Calculated properties

1. gas-phase dissociative electron attachment e⁻ + ZnEt(iPr) → Zn(iPr) + C2H5⁻: CCSD(T)//ωB97X-D3(BJ) (remark: not checked against measurements) thermochemical threshold at 0 K 3.07 eV
2. gas-phase ion-pair formation e⁻ + SePhCl → SePh⁺ + Cl⁻ + e⁻: r2SCAN-D4//ωB97X-D3(BJ) (remark: not checked against measurements) thermochemical threshold at 0 K 7.01 eV